First-principles data

PBEsol gives a neutral sulfur-site vacancy (V<sub>S</sub>) in orthorhombic Cs<sub>2</sub>Cu<sub>2</sub>SSe (Amm2) (36-atom cell, from the pure elements) a defect formation enthalpy ΔH<sub>f</sub> of 3.51 eV.
HSE06 gives a neutral O vacancy in Rb5AuO2Po (P4/mmm) (36-atom cell, from the pure elements) a defect formation enthalpy ΔH<sub>f</sub> of 3.29 eV.
HSE06 gives neutral antimony on the phosphorus site (Sb<sub>P</sub>) (site 4 of 4) in monoclinic Ga<sub>5</sub>P<sub>4</sub>Sb (Cm) (30-atom cell, from the pure elements) (remark: doubtful: it includes the strain energy of another functional's geometry) a defect formation enthalpy ΔH<sub>f</sub> of 0.78 eV.
PBEsol predicts that the neutral potassium self-interstitial (K<sub>i</sub>) in rhombohedral BiBr<sub>6</sub>KNa<sub>2</sub> (R3) (30-atom cell, from the pure elements) has a defect formation enthalpy ΔH<sub>f</sub> of -0.59 eV.
r2SCAN+SOC gives a neutral tellurium-site vacancy (V<sub>Te</sub>) (next to 1 Hg, 1 Pb and 2 Zn) in orthorhombic HgPbTe<sub>4</sub>Zn<sub>2</sub> (Pmm2) (32-atom cell, from the pure elements) (remark: doubtful: it includes the strain energy of another functional's geometry) a defect formation enthalpy ΔH<sub>f</sub> of 1.23 eV.
MS0 gives neutral lanthanum on the aluminum site (La<sub>Al</sub>) (site 1 of 4) in monoclinic Al<sub>8</sub>La<sub>3</sub>Sr (Cm) (36-atom cell, from the pure elements) (remark: doubtful: it includes the strain energy of another functional's geometry) a defect formation enthalpy ΔH<sub>f</sub> of 1.66 eV.
r²SCAN predicts that neutral gallium on the indium site (Ga<sub>In</sub>) (site 2 of 3) in monoclinic As<sub>4</sub>Ga<sub>2</sub>In<sub>3</sub>Sb (Cm) (30-atom cell, from the pure elements) has a defect formation enthalpy ΔH<sub>f</sub> of 0.00 eV.
r²SCAN predicts that a neutral indium-site vacancy (V<sub>In</sub>) in tetragonal Ag<sub>2</sub>AlInPd<sub>2</sub>Zr<sub>2</sub> (P-4m2) (32-atom cell, from the pure elements) has a defect formation enthalpy ΔH<sub>f</sub> of 2.76 eV.
r²SCAN predicts that a neutral arsenic-site vacancy (V<sub>As</sub>) (site 1 of 2) in monoclinic AsIn<sub>3</sub>N<sub>2</sub> (Cm) (36-atom cell, from the pure elements) has a defect formation enthalpy ΔH<sub>f</sub> of 1.35 eV.
PBEsol predicts that the neutral palladium self-interstitial (Pd<sub>i</sub>) in tetragonal Ca<sub>2</sub>Pd<sub>3</sub>Sb<sub>4</sub> (I4/mmm) (36-atom cell, from the pure elements) has a defect formation enthalpy ΔH<sub>f</sub> of 0.15 eV.
BEEF-vdW predicts that a neutral Ge vacancy in ScGeNbO6 (P42nm) (36-atom cell, from the pure elements) (remark: doubtful: it includes the strain energy of another functional's geometry) has a defect formation enthalpy ΔH<sub>f</sub> of 10.12 eV.
LDA gives a neutral nitrogen-site vacancy (V<sub>N</sub>) (next to 4 Ge) in rhombohedral Ge<sub>5</sub>HfN<sub>8</sub> (R-3m) (28-atom cell, from the pure elements) (remark: doubtful: it includes the strain energy of another functional's geometry) a defect formation enthalpy ΔH<sub>f</sub> of 2.92 eV.
HSE06 predicts that a neutral scandium-site vacancy (V<sub>Sc</sub>) (site 1 of 2) in monoclinic Ge<sub>2</sub>PSc<sub>6</sub>Te<sub>3</sub> (C2/m) (36-atom cell, from the pure elements) (remark: doubtful: it includes the strain energy of another functional's geometry) has a defect formation enthalpy ΔH<sub>f</sub> of 3.53 eV.
r²SCAN gives neutral vanadium on the iron site in rhombohedral Fe<sub>3</sub>Ta<sub>2</sub>V (R-3m) (24-atom cell, from the pure elements) (remark: doubtful) a defect formation enthalpy ΔH<sub>f</sub> of -0.09 eV.
PBEsol gives a neutral iridium-site vacancy (V<sub>Ir</sub>) in tetragonal Ir<sub>2</sub>TaZr (P4/mmm) (32-atom cell, from the pure elements) a defect formation enthalpy ΔH<sub>f</sub> of 2.89 eV.
SOGGA gives a neutral oxygen interstitial defect (O<sub>i</sub>) in orthorhombic ScZr<sub>7</sub> (Immm) (24-atom cell, Zr-rich) (remark: doubtful: it includes the strain energy of another functional's geometry) a defect formation enthalpy ΔH<sub>f</sub> of -5.84 eV.